Calculated properties

Compound, Space group, System, Method, Remark, EA − EV [eV], Depth of the defect's deepest level from the nearer band edge [eV]
rock-salt MgSe, Fm-3m, substitutional Na impurity at the Mg site, "r2SCAN, against HSE06's band edges", with a trapped carrier that spread in a larger cell, 0.34, 0.34